DD-r2SCAN gives an Ir-on-Hf substitution in m-hafnia (in its lowest form at each charge) (remark: the spin is unsure; not checked against measurements) a relaxation volume (charge +1, Fermi level at the valence band top) of -6.0 Å³, a relaxation volume (charge +1, Fermi level at the conduction band bottom) of -4.7 Å³, a slope of the formation energy with tensile biaxial strain in the (001) plane (charge +1, Fermi level at the valence band top) of 96 meV/% and a slope of the formation energy with tensile strain under uniaxial stress along [100] (charge +1, Fermi level at the valence band top) of 51 meV/%. harmonic transition-state theory on r2SCAN+rVV10//rev-vdW-DF2 predicts that the reaction Rh(cod)* + O* → Rh(cyclo[CCH2CH2CHCHCH2CH2CH])* + OH* on Rh(211) (cod: 1,5-cyclooctadiene) (remark: the same calculation in rev-vdW-DF2 missed its lab check on barriers; the slab's lower magnetic state isn't used) has a log10 of the forward rate constant in s⁻¹ (200 °C, per site at unit coverages) of 0.4, a log10 of the forward rate constant in s⁻¹ (300 °C, per site at unit coverages) of 2.5, a log10 of the forward rate constant in s⁻¹ (400 °C, per site at unit coverages) of 4.0 and a log10 of the backward rate constant in s⁻¹ (300 °C, per site at unit coverages) of -0.9. harmonic transition-state theory on optB88-vdW//rev-vdW-DF2 gives the reaction SiH2Cl* → SiH2* + Cl* on Si-terminated tetragonal MoSi2(112) (remark: the same calculation in rev-vdW-DF2 missed its lab check on barriers; the saddle is mainly another motion than the bond's breaking) a log10 of the forward rate constant in s⁻¹ (200 °C) of 4.1, a log10 of the forward rate constant in s⁻¹ (300 °C) of 5.5, a log10 of the forward rate constant in s⁻¹ (400 °C) of 6.5 and a log10 of the backward rate constant in s⁻¹ (300 °C, per site at unit coverages) of 2.3. HISS predicts that an Ag-on-Ga substitution in beta-gallium(III) oxide [C2/m] (on the Ga site with 6 O neighbours at a mean 2.00 Å, net spin 1 μB at charge -1 and 0 μB at charge -2) has a mass-weighted displacement ΔQ between the charge states (-1/-2) of 3.53 amu^½ Å and a largest displacement of an atom between the charge states (-1/-2) of 0.30 Å. optB86b-vdW predicts that a heterostructure of monolayer SnS$_2$ on polar monolayer CuInP$_2$Se$_6$ (√3×√3 on 1×1 cells, rotated by 30°, the polar layer strained to fit, the polar layer's dipole away from SnS2, which lies on its side without the Cu) (remark: not checked against measurements) has a valence band maximum relative to the vacuum above of -5.930 eV and a conduction band minimum relative to the vacuum above of -5.346 eV. GGA-PBEsol gives GaN, layered hexagonal, buckling suppressed by constraint, cation-site dopants Sr (8.33%) and Zr (8.33%) (stress-free, one quasi-random Ga40Sr4Zr4N48 cell) (remark: not checked against measurements) a lattice constant a of 3.425 Å and a lattice constant c of 4.740 Å. r²SCAN gives an ordered alloy with zinc at a site fraction x = 1/8 on the gallium sublattice of GaAs (gallium(III) arsenide) [F$\bar{4}$3m] (neutral Ga7ZnAs8 cell of symmetry F-43m, in shear on (111) along [11-2], other stresses relaxed) a true shear stress (at 42% shear strain) of 6.09 GPa and a true shear stress (at 45.5% shear strain) of 5.96 GPa. r2SCAN+rVV10 predicts that Si2H6 adsorbed on TiN(111), with a full layer of O in the places of the next N, and H on one O in three (coverage 1.08 per nm², intact) (remark: an idealized termination) has a shortest nonbonded distance from adsorbate H to surface H of 1.99 Å, a largest change in Si-Si bond length on adsorption of 0.007 Å and a largest change in Si-H bond length on adsorption of 0.003 Å. r2SCAN + T-matrix and Boltzmann transport gives an interstitial Mg atom in rhombohedral ZnInGaO$_4$ (indium gallium zinc oxide) [R3m] (ordered model, charge +2, no free-carrier scattering, 1e20 defects/cm³, averaged over directions) (remark: this method missed its lab check on dopants that give free carriers; the defect's scattering is probably a little low; the real, disordered material conducts heat much less well) a lattice thermal conductivity at 300 K (free paths limited by boundaries to 20 nm) of 4.53 W/(m K), a lattice thermal conductivity at 300 K (free paths limited by boundaries to 100 nm) of 7.54 W/(m K) and a lattice thermal conductivity at 300 K (free paths limited by boundaries to 1000 nm) of 13.1 W/(m K). r²SCAN gives cubic Al$_3$Sc (scandium trialuminide) [Pm$\bar{3}$m] (L12 structure, in tension along [110], other stresses relaxed) a volume change (at 15% tensile strain) of 7.8 %, a volume change (at 17.5% tensile strain) of 8.7 %, a volume change (at 20% tensile strain) of 9.4 % and a volume change (at 22.5% tensile strain) of 6.9 %. scalar-relativistic Hartree-Fock gives the isolated neutral I–Xe diatomic system (lowest electronic state found, relative to the separate atoms) (remark: not checked against measurements) an interaction energy (2.4 Å apart) of 4.136 eV, an interaction energy (2.6 Å apart) of 2.306 eV, an interaction energy (2.8 Å apart) of 1.301 eV, an interaction energy (3 Å apart) of 0.742 eV, an interaction energy (3.25 Å apart) of 0.369 eV and an interaction energy (3.5 Å apart) of 0.182 eV. ωB97M-V//ωB97X-D3(BJ) gives gaseous InMe(SiMe3)⁺ (cation of: methyl(trimethylsilyl)indium) a ground-state spin multiplicity of 1. B3LYP-D4/C-PCM gives the third intermediate in the aqueous cleavage of the Si-N bond of Si(NH2)3-NH2 (a cluster model of silicon nitride) by water (helped by acetic acid) (3 further explicit waters, etchant at 1 mol/L, associative path; at this point: adduct) a Si-N distance (bond to the leaving group) of 1.758 Å, a Si-O distance (new bond) of 1.769 Å and an angle between the new bond and the bond to the leaving group of 90 degrees. PBE0-D3(BJ)/SMD//B3LYP-D4 with 12 explicit outer waters gives the aqueous equilibrium [Ti(OH)2(H2O)4]⁺ ⇌ [Ti(OH)3(H2O)3] + H⁺ (remark: the same calculation in ωB97M-V/SMD missed its lab check; the method's mean absolute error on like measurements is 2.2 log units) a pKa at 25 °C of 7.4. GGA-PBEsol predicts that an interstitial Al atom in cubic diamond (carbon) (in the lowest form on its migration path) (remark: the same calculation in r2SCAN missed its lab check) has a relaxation volume (charge +1, Fermi level at the valence band top) of 15.2 Å³ and a relaxation volume (charge +1, Fermi level at the conduction band bottom) of 16.0 Å³. r2SCAN+rVV10 gives a surface Si atom (bonded to O and 3 C; 1.4 Å below the surface's top heavy atom; one of 4 alike) of α-cristobalite SiO$_2$(101) with OSiMe3 and OH coverages of 2.4 and 2.4 nm⁻² (remark: one of several forms of this termination) a bond length Si-O of 1.67 Å and a bond length Si-C of 1.86 Å. PBE0-D3(BJ)//ωB97X-D3(BJ) predicts that the gas-phase dissociative ionization e⁻ + SeH(NMe2) → Se(NMe2)⁺ + H + 2 e⁻ (remark: not checked against measurements) has a thermochemical threshold energy at 0 K of 10.41 eV. PBE0-D3(BJ)/SMD//B3LYP-D4 gives the aqueous reaction CH3COOH + Al(OH)2(OAl(OH)2(H2O))(H2O) → Al(OH)2(OC(O)(CH3))(H2O) + Al(OH)3(H2O) (undissociated molecules at 1 mol/L in pure water, no explicit solvent) (remark: checked against only a few measurements) a Gibbs energy of reaction at 25 °C of 30.1 kJ/mol. rev-vdW-DF2 predicts that TaHCp2 adsorbed on N-terminated ε-TaN(10-11) (remark: this method missed its lab check; a pose with a barely broken bond is lower; some starts fell apart, so it may be short-lived) has a formation energy (against Ta(s), CH4(g) and H2(g)) of 8.03 eV. r2SCAN on rescaled PBEsol geometries predicts that an unsupported 1.11-nm-thick nanosheet with (110) faces, made of cubic Pt (platinum) [Fm$\bar{3}$m] (8 atomic layers, 300 K, current along [1-10]) (remark: not checked against measurements) has a ballistic conductance per width of 25.9 G₀/nm, a ballistic conductance per cross-sectional area of 1.80 ×10¹⁵ S/m², a ratio to the bulk's ballistic conductance per area of 0.883 and a ratio to the bulk's conductivity (at the same constant relaxation time) of 0.725. ωB97M-V//ωB97X-D3(BJ) gives loss of I⁻ from gaseous MoOI$_2$⁻ to give MoOI (remark: not checked against measurements) a dissociation energy at 0 K of 2.59 eV. ωB97M-V//ωB97X-D3(BJ) predicts that the reaction SbO$_2$Cl⁺(g) → SbOCl⁺(g) + O(g) (remark: not checked against measurements; unsure, as CCSD(T) disagrees) has a dissociation energy at 0 K of 1.04 eV. rev-vdW-DF2//r2SCAN+rVV10 predicts that the reaction N-H* + HfCpCl3 → N-Hf(C5H5)Cl2* + HCl (HfCpCl3 = trichloro(cyclopentadienyl)hafnium) on AlN(0001) with 75% of the surface Al atoms bearing NH$_2$ and 25% bearing NH$_3$ (1.00 nm² cell) (remark: not checked against measurements; the polar slab has an unscreened field) has a reaction energy (from the separated reactants to the separated products) of 0.30 eV. r2SCAN+rVV10 predicts that the reaction [C4H10O3P]H* + Ru(EtCp)2 → [C4H10O3P]Ru(EtCp)* + EtCpH (Ru(EtCp)2 = bis(ethylcyclopentadienyl)ruthenium) at a full inhibitor layer of butylphosphonic acid (bound by BuPO3H2 + OH* → PC4H10O3* + H2O; 4.5 per nm²) on hydroxylated monoclinic ZrO2(-111), with 4.5 bridging OH per nm² (1.33 nm² cell) (remark: the reference layer relaxed to a lower form) has a reacting H-C distance at the transition state of 1.37 Å, a reacting Ru-O distance at the transition state of 2.33 Å, a reacting O-H distance at the transition state of 1.22 Å, a reacting Ru-C distance at the transition state (shortest of 5) of 2.20 Å and a reacting Ru-C distance at the transition state (longest of 5) of 2.85 Å. LAK with a full core hole on r2SCAN geometries predicts that an O atom (neighbours In at 2.12 Å (which has 4 O), In at 2.14 Å (5 O), In at 2.17 Å (6 O)) in In$_2$O$_3$ (amorphous) (defect-free, quenched sample 3, 1 eV broadening, energy scale calibrated to ZnO's measured peak) (remark: not checked against measurements; a learned potential made the glass) has a peak cross-section of the O K-edge absorption (1st of 4 peaks) of 0.82 Mb, a peak cross-section of the O K-edge absorption (2nd of 4 peaks) of 0.79 Mb, a peak cross-section of the O K-edge absorption (3rd of 4 peaks) of 0.66 Mb and a peak cross-section of the O K-edge absorption (4th of 4 peaks) of 0.33 Mb. DD-PBE0 on r2SCAN geometries gives Al interstitial in a-Y$_2$O$_3$ (mean over cells' lowest sites) (remark: not checked against measurements; a learned potential made the glass; charge or spin leaves the guest in some cells; a charge between them is left out, as it didn't stay on the guest) a transition level above valence band (+3/+1) of 4.57 eV. rev-vdW-DF2 gives SiH3SiH2 adsorbed on Si/Ti-terminated C54-TiSi2(131) (axes a < b < c) (remark: an adsorbate has partly split) a shortest bond from adsorbate Si to surface Si of 2.51 Å, a shortest bond from adsorbate Si to surface Ti of 2.51 Å, a shortest bond from adsorbate H to surface Ti of 1.88 Å, a longest Si-H bond length within the adsorbate of 1.68 Å and a Si-Si bond length within the adsorbate of 2.82 Å. DD-PBE0 predicts that N on O's site in amorphous In-Ga oxide (In:Ga = 1:1) (at an O site originally bonded to Ga at 1.88 Å, Ga at 1.90 Å, In at 2.18 Å) (remark: a learned potential made the glass; not checked against measurements, and a related check on crystals missed; a single hole may be bound too weakly; one site in one model; may include the glass's own relaxation) has a transition level below conduction band (+1/0) of 0.58 eV, a transition level below conduction band (0/-1) of 1.46 eV, a transition level above valence band (+1/0) of 2.94 eV and a transition level above valence band (0/-1) of 2.06 eV. HSE gives an interstitial Ru atom in diamond cubic silicon [Fd$\bar{3}$m] (charge 0, spin 1, about Td symmetry, nucleus: Si with 4 Si at 2.36 Å, 6.08 Å from the atom with the most spin, mean of 24 alike) (remark: the isotropic part lacks core polarization) a principal ²⁹Si hyperfine value (smallest in size) of -0.49 MHz, a principal ²⁹Si hyperfine value (middle in size) of -0.52 MHz and a principal ²⁹Si hyperfine value (largest in size) of -1.30 MHz. binary-encounter-Bethe (BEB) theory on Hartree-Fock orbitals with an ωB97M-V threshold predicts that gaseous Ba(OH)2 (name: dihydroxobarium) (remark: not checked against measurements; too low, as an outer core shell is left out) has a total electron-impact ionization cross section at 70 eV of 8.20 Å², a total electron-impact ionization cross section at 100 eV of 7.99 Å², a total electron-impact ionization cross section at 200 eV of 6.42 Å², a total electron-impact ionization cross section at 500 eV of 3.82 Å² and a total electron-impact ionization cross section at 1000 eV of 2.33 Å². r2SCAN+rVV10//rev-vdW-DF2 gives the CH$_3$CHCHC* ⟶ CH$_2$CHCHC* + H* dissociation on the mixed Ru/Si-terminated (110) facet of RuSi (CsCl type) (remark: the same calculation in rev-vdW-DF2 missed its lab check) an activation barrier from the adsorbed reactant of 1.11 eV. r2SCAN+rVV10 predicts that (0001)-oriented wurtzite-type GaN between Ti(0001) electrodes at zero bias (8 cation planes thick, hcp Ti strained to fit the film, single domain, planes counted from the interface that the polarization points away from) (remark: not checked against measurements; an electrode reconstructed; an interface reacted) has an out-of-plane polar cation-anion offset in cation plane 7 of 0.67 Å and an out-of-plane polar cation-anion offset in cation plane 8 of -1.34 Å.